First-principles data

YTeO₃(NO₃) [Cmce]
functional: r2SCAN+rVV10
remark: without LO-TO splitting
ω_max(Γ): 1554 cm-1

MgGaAlSe₄ (magnesium gallium aluminum selenide) [I-4]
functional: r²SCAN
ordinary index of refraction n_o (E ⊥ c): 2.322
n_c: 2.369

thulium oxide iodide [P4/nmm], at 600 K
functional: r2SCAN+rVV10
a-axis κ_ph within one 100 nm crystallite: 3.5 W m-1 K-1
single-grain lattice thermal conductivity κ_l (b axis, 100 nm grain): 3.5 W m-1 K-1
c-axis κ_ph within one 100 nm crystallite: 0.27 W m-1 K-1

Li4Ta3NbO12 [R3]
functional: r²SCAN
Kurtz–Perry effective second-harmonic generation coefficient d_KP: 8.62 pm/V
max. d_SHG (all polarizations parallel): 16.4 pm/V
Miller's delta: 0.167 pm/V

Mg₂CdZn₂S₅ (magnesium cadmium zinc sulfide) [I-4m2]
functional: r²SCAN
maximum e_33 over all directions: 0.30 C/m²
piezoelectric coefficient d_33 maximized over crystal orientation: 4.4 pC/N
highest piezoelectric d constant for shear deformation: 8.5 pC/N
hydrostatic d coefficient magnitude: 0.0 pC/N
longitudinal piezoelectric g constant maximised over direction: 62.5 mV m/N
maximum thickness-mode electromechanical coupling coefficient k_t²: 1.1 %

MnV₅O₁₂ (manganese vanadium oxide) [C2]
functional: r2SCAN+U and HSE06
elastic stiffness constant C11: 112 GPa
elastic stiffness constant C12: 50.7 GPa
elastic stiffness constant C13: 43.2 GPa
elastic stiffness constant C22: 92.6 GPa
elastic stiffness constant C23: 38.1 GPa
elastic stiffness constant C33: 114 GPa

niobium indium carbide MAX phase
functional: r²SCAN
plasma energy ħω_p along a: 4.7 eV
plasma frequency ω_p along c: 3.2 eV

βII-lithium iron orthosilicate, at 600 K
functional: r2SCAN+U
frequency below which phonons contribute 50% of κ_L in 100 nm grains: 85 cm-1
frequency below which phonons contribute 90% of κ_L in 100 nm grains: 242 cm-1

Sr2NbO3N [Cmcm]
functional: HSE06 with spin–orbit coupling
carrier concentration n = p in the undoped material at 900 K: 7.8e+15 cm^-3

hexagonal indium zinc sulfide [P-3m1]
functional: r2SCAN+rVV10 and r2SCAN
averaged LO-phonon energy E_LO: 32 meV

divanadium trisulfide [P-1]
functional: r²SCAN
V RMS displacement per axis at 0 K: 0.046 Å
S RMS displacement per axis at 0 K: 0.048 Å

K2PtH4 [P42/mnm], electrons
functional: r2SCAN with spin–orbit coupling
thermopower at 600 K for a doping level of 1e+18 cm⁻³: -688 uV/K
thermopower at 600 K for a doping level of 1e+19 cm⁻³: -490 uV/K
thermopower at 600 K for a doping level of 1e+20 cm⁻³: -296 uV/K
thermopower at 600 K for a doping level of 1e+21 cm⁻³: -123 uV/K

AsTeSe₂ [P1]
functional: HSE06 with spin–orbit coupling
Seebeck coefficient along the maximum-conductivity direction at zero doping and T = 900 K: -587 uV/K
undoped Seebeck coefficient along the second-best conducting direction at 900 K: 380 uV/K
Seebeck coefficient α without doping (third most conductive axis, T = 900 K): 264 uV/K

BiAlSe₃ (bismuth aluminum selenide) [Ama2]
functional: r2SCAN+rVV10 and r2SCAN
wavenumber of the most intense Raman band: 179 cm-1
percentage of the total Raman spectral area in the strongest line: 30
absolute Raman efficiency of the dominant peak: 3700 ×10⁻⁹ per cm per sr
differential Raman cross section per unit volume summed over all lines: 12000 ×10⁻⁹ per cm per sr
mean ε_∞: 7.56

AgBiCu₂F₈ (silver bismuth copper fluoride) [I422]
functional: r2SCAN and HSE06
maximum e_33 over all directions: 0.00 C/m²
piezoelectric coefficient d_33 maximized over crystal orientation: 0.0 pC/N
hydrostatic d coefficient magnitude: 0.0 pC/N
longitudinal piezoelectric g constant maximised over direction: 0.0 mV m/N
maximum thickness-mode electromechanical coupling coefficient k_t²: 0.0 %
highest transverse thin-film piezoelectric coefficient e_31,f: 0.51 C/m²

PbCrO(BO₃) [Pnma], at 300 K
functional: r2SCAN+U
median speed of the phonons responsible for heat conduction along the hardest heat-flow direction: 1.5 km/s
median τ of heat-carrying phonons along the direction of lowest κ: 35 ps